Calculated properties

| formula | space group | theory | remark | result |
|---|---|---|---|---|
| Rb$_2$MnU$_2$Se$_6$ | C2/m, #12 | r2SCAN+rVV10 | - | volume 31.8 Å³ per atom |
| BeGeAsP | I212121 | r²SCAN | - | mean Bader basin volume (Be) 2.5 Å³; mean Bader basin volume (Ge) 17.4 Å³; mean Bader basin volume (As) 27.8 Å³; mean Bader basin volume (P) 26.8 Å³ |
| Li$_3$Mg$_5$GeSb$_3$ | R3m, #160 | r²SCAN | - | electrons per atom (filled shells, Ge 4s) 1.7; band centre from the valence band top (filled shells, Ge 4s) -8.15 eV; electrons per atom (filled shells, Ge 4p) 4.6; band centre from the valence band top (filled shells, Ge 4p) -1.80 eV; electrons per atom (filled shells, Sb 5s) 1.7; band centre from the valence band top (filled shells, Sb 5s) -9.13 eV |
| La$_4$Cu$_3$MoO$_{12}$ | P2$_1$/m, #11 | r²SCAN | - | gap slope with pressure -1.4 meV/GPa; calculated gap slope with log volume 0.16 eV; calculated least direct gap slope with log volume 0.16 eV; log moment slope with log volume 0.18; hydrostatic bulk modulus 115 GPa |
| CsMn$_2$SnCl$_8$ | P$\bar{3}$, #147 | HSE06 | - | sizes of the largest moments within atomic spheres (Mn) 4.25 μB; sizes of the largest moments within atomic spheres (Sn) 0.24 μB |
| RbSmHgTe$_3$ | Cmcm, #63 | r2SCAN+rVV10 | 4f levels left out | energy above hull 0.0 meV/atom; density 6.39 g/cm³; formation energy with spin-orbit coupling -1.170 eV/atom |
| ThPt$_3$Si | I4mm, #107 | r²SCAN | - | permittivity at 633 nm (ε1) 1.3; permittivity at 633 nm (ε2) 11 |
| Ca$_2$Ag$_4$Al$_5$ | Fmmm, #69 | r²SCAN | - | field gradient Vzz (Ca) 2.33 ×10²¹ V/m²; field gradient's asymmetry (Ca) 0.10; quadrupole coupling size (Ca) 2.30 MHz; highest NQR line (Ca) 0.493 MHz; field gradient Vzz (Ag) -5.78 ×10²¹ V/m²; field gradient's asymmetry (Ag) 0.00 |